First-principles data

## N replacing O near the interface of SiO₂ on the polar Al₀.₂₅Ga₀.₇₅N surfaces, 2.1 Å into the amorphous SiO2 from interface 2, the N face, (000-1), of Al0.25Ga0.75N against SiO2, at a site bonded to 1 Ga + 1 Si
DFT-r2SCAN results
remark: one site in one model; the same calculation in HSE06 missed its lab check
transition level above valence band of Al0.25Ga0.75N (+2/+1): 0.28 eV
transition level above valence band of Al0.25Ga0.75N (+1/0): 0.86 eV
transition level above valence band of Al0.25Ga0.75N (0/-1): 1.75 eV